Simulation summary

| Compound | Space group | Theory | Result |
|---|---|---|---|
| monoclinic ordered Ba0.5Sr0.5ZnIn | Cm, monoclinic | GGA-PBEsol | electronic density of states near the Fermi level (within about 0.4 eV) 0.593 states/eV per atom; highest phonon frequency at q = 0 for the cell used in the calculation 149.4 1/cm; energy of mixing ΔE_mix (reference states: BaZnIn and SrZnIn, both in space group C2/m) 8.099 meV per atom |
| trigonal B3P2Bi | P3m1, trigonal | MVS | electronic density of states near the Fermi level (within about 0.4 eV) 0.073 states/eV per atom |